Crystal; Symmetry; Case; Theory; Remark; Average vF [10⁵ m/s]
simple cubic arsenic; -; -; r2SCAN meta-GGA; -; 16.79
cubic VPt3; Pm-3m, No. 221; -0.5% biaxial strain in the (111) plane; r2SCAN meta-GGA; doubtful; 3.122